First-principles data

compound, space group, system, theory, bulk modulus B [GPa]
Hg2SeTe, R3m, -, PET-OMat-S (machine-learned potential), 36
Y₄SeO₂, "R-3m, no. 166", -, DFT-PBEsol, 97
NaAg₂GaCl₆, "R3, no. 146", at the lattice parameters of NaAg₂InCl₆, DFT-PBEsol, 26
LiAlC, "P6₃/mmc, no. 194", -, DFT-PBEsol, 74